Within r²SCAN, Fe3Sc5O12 (P31m) is found to have a bulk modulus B_0 of 180 GPa.

V₂Rh₃O₁₀ (#14) was studied in r²SCAN, where its mean atomic volume equals 12.8 A^3/atom.

Within r2SCAN+rVV10, Au₃V (#123) is found to have a mean atomic volume of 16.6 A^3/atom.

Within r2SCAN+rVV10, ZrSc₂SiP₂S₁₂ (#2) is found to have a ΔE_f of -1.11 eV/atom.

CsRuO4Cl (F-43m) (no spin) was studied in r²SCAN, where its mass density equals 3.91 g cm⁻³ and its cohesion energy equals 3.94 eV/atom.

SnHfCo₂O₆ (#146) was studied in r2SCAN+U+rVV10, where its calculated direct gap E_g^dir equals 2.76 eV.

Within r2SCAN+rVV10, HfGaSbO₆ (#163) is found to have a mass density of 6.78 g cm⁻³, a decomposition energy (negative if stable) of 311 meV/atom and a cohesion energy of 5.51 eV/atom.

Ti₈K₇Te₁₆ (#166) (double counting: fixed, bands: pbesol, kelvin: 600) was studied in PBEsol+DMFT at 600 K with a fixed double counting, paramagnetic, where its DMFT bandgap E_g in the PM phase equals 0.0 eV, its ratio of the DMFT effective mass to the band mass equals 1.68, its linear specific-heat coefficient γ (DMFT, per f.u.) equals 142.0 mJ/(mol K²), its largest long-lived local moment of the paramagnet along a single axis from dynamical mean-field theory equals 0.62 Bohr magnetons and its max. local √⟨m_z²⟩ (DMFT) equals 1.64 Bohr magnetons.

Within r2SCAN+U, CoZn₂F₆ (#113) is found to have a ΔE_f of -2.52 eV/atom.

NbFeCuLiO₅ (#5) was studied in HSE, where its calculated direct gap E_g^dir equals 2.03 eV.

Within r2SCAN+rVV10, Tl2Hg3PoTe3 (P-1) is found to have a calculated direct gap E_g^dir of 0.70 eV.

NiCoMnMg₃ (#216) (double counting: fixed, bands: r2scan, kelvin: 600) was studied in r2SCAN+DMFT at 600 K with a fixed double counting, paramagnetic, where its DMFT bandgap E_g in the PM phase equals 0.0 eV, its largest long-lived local moment of the paramagnet along a single axis from dynamical mean-field theory equals 2.88 Bohr magnetons and its max. local √⟨m_z²⟩ (DMFT) equals 3.17 Bohr magnetons.